## CdGaSbTe in R3m, temperature: 300, grain: 20
r2SCAN results
lattice thermal conductivity along c at 300 K by the Boltzmann equation in r2SCAN: 6.42 W/(m K)

## Bi3ScS6 in P21/m, temperature: 300
r2SCAN+rVV10 results
lattice thermal conductivity along c at 300 K by the Boltzmann equation in r2SCAN: 1.10 W/(m K)

## Zn3Al2Te6 in C2, temperature: 300
r2SCAN+rVV10 results
lattice thermal conductivity along c at 300 K by the Boltzmann equation in r2SCAN: 6.42 W/(m K)

## SNAS (Sr3Al3NbSi2O14), temperature: 300
r2SCAN results
lattice thermal conductivity along c at 300 K by the Boltzmann equation in r2SCAN: 3.45 W/(m K)

## Hf3SnO8 in P-1, temperature: 300
r2SCAN results
lattice thermal conductivity along c at 300 K by the Boltzmann equation in r2SCAN: 5.45 W/(m K)

## MgZn3O4 in Pmn21, temperature: 300
r2SCAN results
lattice thermal conductivity along c at 300 K by the Boltzmann equation in r2SCAN: 30.55 W/(m K)

## Hg2BeTe3 in Cc, temperature: 300
r2SCAN+rVV10 results
lattice thermal conductivity along c at 300 K by the Boltzmann equation in r2SCAN: 0.72 W/(m K)

## MgHgZn2Se4 in I-4, temperature: 300
r2SCAN results
lattice thermal conductivity along c at 300 K by the Boltzmann equation in r2SCAN: 2.16 W/(m K)